{"formula": "monoclinic ZrO₂", "case": "O self-interstitial, charge +1, spin 1/2, about C1 symmetry, nucleus: Zr with 8 O at 2.07 to 2.59 Å, 2.59 Å from the atom with the most spin", "xc": "DD-PBE0 on HSE06 geometries", "remark": "this charge is never the stable one; the isotropic part is numerically unsure by about 3 MHz; the isotropic part lacks core polarization", "⁹¹Zr isotropic hyperfine coupling constant [MHz]": 2.83}